DFT results

## Ga2MgSiAs4 in I-42m, no. 121
HSEsol, of the electrons alone, at long wavelengths results
birefringence: 0.036
refractive index: 3.140